Simulation summary

HfO₂/Si(001), Hf atom (bonded to 7 O at 2.04 to 2.36 Å; 3.1 Å from the defect's centre; 3.0 Å into the amorphous HfO2 from the interface) at an O vacancy with added 2 H (charge 0; at the interface) in a stack; PBEsol ΔSCF on HSE06 geometries (remark: atoms' shifts narrowly missed their lab check; one small model of the interface; the frozen core made Hf's shifts 21% too large in test molecules); ΔBE(Hf 4f) vs. the interior mean of defect-free amorphous HfO₂: -0.14 eV; initial-state term of the Hf 4f XPS chemical shift, measured from the mean peak position within the amorphous HfO₂ layer of the model without the defect: -0.03 eV; final-state relaxation component of the hafnium 4f photoemission shift from the average line inside the amorphous HfO₂ before the defect is introduced: -0.11 eV
Si-terminated bare CoSi₂(111) surface (outermost trilayer Si-Co-Si), Cl atom (in Cl2OW; bonded to W, and to Si and Co of the surface) of reacted WOCl4 (split into Cl2OW (on Co and Si), Cl (on Si) and Cl (on Co and Si)), surface coverage 0.91 nm⁻²; r2SCAN ΔSCF on r2SCAN+rVV10 geometries (remark: its lab check passed, but had no case like this; other products may be lower); Cl 2p3/2 core-level binding energy (CLBE, Fermi-level reference, aligned to one measured peak): 199.10 eV
monoclinic zirconium(IV) oxide (P2₁/c), Sc_Zr–Ge_Zr center, charge 0, spin 1/2, about C1 symmetry, nucleus: Zr with 7 O at 2.08 to 2.22 Å, 3.17 Å from the atom with the most spin; PBEsol on HSE06 geometries (remark: a lower, rearranged state exists); e²qQ/h (⁹¹Zr): -24.8 MHz; atomic spin population (Voronoi partitioning): -0.004 electrons
S-substitutional Mg in freestanding ML 2H-MoS₂; r2SCAN+rVV10+SOC (remark: such values missed their lab check); E(0/1-) - E_VBM: 1.63 eV; E_CBM - E(0/1-): 0.10 eV; absolute (0/-1) transition level (vacuum level = 0): -4.49 eV
gas-phase ligand exchange Cp2WH2 + BCl₃ → Cp2W(H)Cl + BHCl₂; ωB97X-D3(BJ); reacting W-H bond length in reactant 1: 1.70 angstrom; Mayer bond index for the W-H bond that reacts in the first reactant: 0.90; Hirshfeld atomic charge on tungsten in reactant 1: 0.17 e; length of the reacting B–Cl bond in the second reactant: 1.74 angstrom; B-Cl Mayer BO (reacting bond, reactant 2): 1.33; Hirshfeld partial charge on the B atom of the second reactant: 0.16 e
otherwise clean Si(001)-2×1, reaction CH3* → CH2* + H* (decomposition of an adsorbed fragment; the group's H moves to a surface Si atom that is bonded to its site, and its C atom bonds to a surface Si atom that is bonded to its site) at neighbouring atoms of two dimers in one row (Si-CH3 and Si-H), periodic cell with a 2.36 nm² cross section; r2SCAN+rVV10 (remark: a state with two lone dangling bonds may have a lower, spin-polarized form); d(H–Si) of the new bond in the product: 1.50 angstrom; d(C–Si) of the new bond in the product: 1.89 angstrom
β-Si3N4(0001) with 6.0 OH and 6.0 NH per nm², band of the Si-O stretch of OH bonded to Si (4 modes per cell) at the reacting site before the step O-H* + Hf(NMe2)4 → O-Hf(NMe2)3* + HNMe2, 1.5 nm² cell; PBEsol (remark: not checked against measurements); out-of-plane IR intensity per cell: 140 km/mol
the reaction SiHCl3* → SiHCl2* + Cl* on Si-terminated IrSi(011) (axes b < a < c) precovered with 7.6 Cl per nm², 1.57 nm² cell; rev-vdW-DF2 (remark: this method missed its lab check on clean surfaces' barriers; the layer rearranges into a higher form than its reference, and a lower one may exist); forward barrier E_a,fwd, referenced to the adsorbed reactant: 1.72 eV; apparent activation energy relative to the gas-phase reactant: 1.40 eV
cluster of 5 Al atoms on a single layer of 1T-SnS₂, lowest-energy flat-lying configuration; r2SCAN+rVV10; minimum intra-cluster Al-Al bond length: 2.54 angstrom; d_min to surface S: 2.34 angstrom; Σm_Hirshfeld over the cluster atoms (spin only): 0.0 μB; binding energy of the cluster to the surface, relative to the free cluster in the same frozen geometry (positive if bound): 5.96 eV
TiSi2 (Cmcm), I migration by the interstitial mechanism, at rest I takes a site of Si and pushes that atom out, in the fastest direction, along [001], under 1 bar each of HI and H2, as if the solution stayed dilute and no compound formed; PBEsol + harmonic transition-state theory on rescaled r2SCAN geometries and vibrations (remark: not checked against measurements; the lowest interstitial has a host atom off its site, which may take a high barrier to reach; the small cell strains the interstitial, raising its energy; the small cell strains the saddle, raising its energy; a lower path may have been missed; reaching this path from the most stable site may cost more); log10 permeability in atoms/(m·s) at 100 °C: -129.1; log10 permeability in atoms/(m·s) at 400 °C: -64.3; log10 permeability in atoms/(m·s) at 800 °C: -34.1
As vacancy in the interfacial region of pseudomorphic Al₀.₂₅Ga₀.₇₅As on GaAs(001), 7.8 Å into Al₀.₂₅Ga₀.₇₅As from interface 2, local environment 1 Al + 3 Ga; HISS (remark: one site in one model; the same calculation in HSE06 missed its lab check); U_eff (q = +2): -0.21 eV; U_eff (q = +1): 0.96 eV; U_eff (q = 0): -0.01 eV
amorphous In-Zn oxide (In:Zn = 5:1), In atom (bonded to 6 O; 2.58 Å from the defect) at interstitial H (charge -1; as a hydroxyl; nearest metals Zn at 2.4 Å, In at 2.6 Å, In at 2.9 Å, In at 3.0 Å and In at 3.0 Å); r2SCAN (remark: such values missed their lab check, which had only other elements; a learned potential made the glass; the structure isn't a minimum in HSE06; it may ionize in a larger cell; metals trap two of the electrons, and in HSE06 such forms are almost never as stable as charge +1; includes a lasting rearrangement of the glass); nuclear quadrupole interaction constant C_Q(¹¹⁵In): 193 MHz; EFG asymmetry parameter η: 0.78
a-In-Zn-O (cation ratio In:Zn = 1:1), O atom (bonded to 2 In and 2 Zn; 3.95 Å from the defect) at interstitial H (charge -1; as H on metal; nearest metals Zn at 1.7 Å, In at 1.9 Å, Zn at 2.9 Å, Zn at 3.3 Å and Zn at 3.4 Å); LAK on r2SCAN geometries (remark: such values missed their lab check; a learned potential made the glass; usually not the lowest form at this charge; includes a lasting rearrangement of the glass); electric quadrupole coupling constant C_Q of the O-17 nucleus: 1.16 MHz
reaction H₃PO₄ + Si(OH)₂(OSiH₃)(CH₂CH₂CF₃) → Si(OH)₂(CH₂CH₂CF₃)(OP(O)(OH)₂) + SiH₃(OH) in aqueous solution, undissociated solutes at 1 mol L⁻¹ in pure water, no explicit solvent molecules; LC-ωPBE-D3(BJ)/SMD//B3LYP-D4 (remark: checked against only a few measurements); Δ_rG(25 °C): 10.5 kJ mol⁻¹
isolated slab of 6 cation layers cleaved from bulk rutile GeO₂ (P42/mnm) along the (101) plane, 2 by 1 cell, each surface having taken up 5 HF for every 46 Å²; LDA on r2SCAN+rVV10 geometries (remark: not checked against measurements; some molecules are loosely bound and turn easily; sensitive to the arrangement of H); absolute value of the vacuum-level discontinuity across the film: 0.51 eV
one additional Cl atom incorporated in an amorphous Ta₅₀N₃₂O₁₈ matrix, single cell, lowest-energy site, Ta neighbors at 2.47, 2.55, 2.75 and 2.77 Å; r2SCAN (remark: a most stable site has a host atom moved to another place, and a lower one may have been missed; a learned potential made the glass); Bader charge on Cl: -0.68 e; approximate partial atomic volume of chlorine: -1.4 Å3; largest displacement of any host atom (here N): 3.48 angstrom